Calculated properties

When polar orthorhombic (Pca21) Hf0.5Zr0.5O2 with Sr on 3.12% of the cation sites, compensating vacancies on 1.56% of the O sites and uncompensated vacancies on 1.56% of the O sites (stress-free, one quasi-random Zr16Hf15SrO62 cell) is calculated with HSE06 (remark: not checked against measurements), the Hill-averaged bulk modulus is 201 GPa and the Hill shear modulus, GH is 100 GPa.
We ran r2SCAN+rVV10 on rescaled rev-vdW-DF2 geometries on Mg in place of one Sc atom in the top plane of the Sc-terminated ScSi(010) surface (axes c < a < b) (remark: the same calculation in rev-vdW-DF2 missed its lab check on pure metals) and found that its substitution energy of Mg for Sc relative to bulk Mg and bulk Sc is 1.26 eV.
When Bi_Te in ordered Mg0.75Cd0.25Te (P-43m) (chemically ordered alloy, elemental reservoirs (Δμi = 0 for all species)) is calculated with r2SCAN+rVV10 with HSE06 band edges (remark: not checked against measurements), the E_form (EF at midgap) is 2.53 eV and the ground-state defect charge for EF − EV = Eg/2 is -1 e.
When I_i in Ni (Fm-3m) (ferromagnetic, a further low-energy configuration, I takes over an Ni site and displaces the original Ni atom, I surrounded by 13 Ni, host Ni pushed off the lattice sites, 0.00 Å from the nearest ideal Ni position) is calculated with PBEsol on rescaled RPBE geometries (remark: not checked against measurements; the lowest interstitial has a host atom off its site, which may take a high barrier to reach; the small cell strains the interstitial, raising its energy), the relative site energy vs. the RPBE ground-state site (I next to 12 Ni, Ni host atoms moved off lattice sites), ZPE not included is 0.05 eV.
When the Al_Si–Fe_i pair in diamond cubic Si (net magnetization 4 μB (q = +1), 3 μB (q = 0)) is calculated with DD-r2SCAN (remark: such barriers missed their lab check, and real ones can be far lower), the Marcus barrier height for electron trapping at the defect with charge +1 is 1.95 eV and the hole capture barrier from Marcus theory (initial charge state 0) is 0.00 eV.
We ran DD-PBE0 on HSE06 geometries on the N_O–S_O pair in monoclinic Ga2O3 (charge 0, spin 1/2, on the O site with 3 Ga at a mean 1.91 Å and the O site with 3 Ga at a mean 1.87 Å, about C1 symmetry, nucleus: Ga with 2 O at 1.82 to 1.84 Å, 1 N at 1.86 Å and 1 S at 2.19 Å, 1.86 Å from the atom with the most spin) (remark: this charge is never the stable one; the isotropic part lacks core polarization) and found that its A_iso(⁶⁹Ga) is -132 MHz and its Ga-69 dipolar hyperfine constant A_dip (A∥ = A_iso + 2A_dip) is 2.72 MHz.
When the N_Se–V_Se pair in 2H-WSe2 (2H polytype, at the measured lattice, charge -1, C1 symmetry, local vibrational mode: the 4th highest of 4, mostly of atoms other than the defect's N, in a phonon gap) is calculated with r2SCAN (remark: its lab check passed, but had no case like this; the ground state's spin is unsure), the ν_harm is 168 1/cm.
We ran ωB97X-D3(BJ) on the transition state of the gas-phase ligand exchange Ru(C2H5)Cp(CO)2 + GeH4 → RuHCp(CO)2 + GeH3CH2CH3 (singlet path) and found that its length of the Ru-C bond being cleaved is 2.35 angstrom, its Mayer bond order for the Ru-C bond being cleaved is 0.43, its length of the Ge-H bond being cleaved is 2.15 angstrom, its Mayer bond order for the Ge-H bond being cleaved is 0.12, its incipient Ru–H bond distance is 1.56 angstrom and its MBO of the forming Ru–H bond is 0.79.
We ran r2SCAN on Be on Si's site in 3C-SiC (F-43m) (net spin 2 μB at charge 0 and 1 μB at charge -1) (remark: the spin is unsure; from an extrapolated curve; such values missed their lab check) and found that its E(q = 0, Req of q = -1) − E(q = 0, Req of q = 0) is 0.21 eV and its electron–phonon coupling strength (Huang–Rhys factor) in charge state 0, from the geometry of charge state -1 is 4.2.
When the splitting of surface-bound CH3CH(CH3)OH into surface-bound CH3C(CH3)OH and one hydrogen adatom on iridium (111) precovered with methylcyclopentadienyl at an areal density of 1.9 nm⁻² (surface cell area 1.61 nm²) is calculated with harmonic transition-state theory on RPBE//rev-vdW-DF2 (remark: may be too fast, as any rise to the separated fragments isn't counted; the reactant is unbound in this method, so this means little), the log₁₀ of the forward rate constant kf (s⁻¹) at 200 °C is 1.6, the log₁₀ of the forward rate constant kf (s⁻¹) at 300 °C is 3.5 and the log₁₀ of the forward rate constant kf (s⁻¹) at 400 °C is 4.8.
When an ordered monolayer of the phosphonic acid C6H7O3P (R-PO(OH)2 → RPO3* + H2, R = phenyl) on bare (111)-oriented aluminum surface (areal density 4.84 nm⁻², 2-molecule supercell) is calculated with rev-vdW-DF2 (remark: this kind of calculation missed its lab check; the molecules pull a cation off the surface, and may etch it), the adlayer thickness from the outermost atom of the uncoated surface to that of the adsorbates, disregarding hydrogen is 8.1 angstrom.
When a Si vacancy near the interface of nitrided SiO2 on Si0.75Ge0.25(110) strained to Si (8.5 Å into Si0.75Ge0.25 from interface 1, site bonded to 3 Ge + 1 Si, EF at the Si0.75Ge0.25 VBM, against Si) is calculated with HSE06 (remark: one site in one model; not checked against measurements), the ΔEf, charge state +2 is 3.75 eV, the ΔEf, charge state +1 is 3.51 eV, the ΔEf, charge state 0 is 3.39 eV, the ΔEf, charge state -1 is 3.91 eV, the ΔEf, charge state -2 is 4.72 eV and the ΔEf, charge state -3 is 5.86 eV.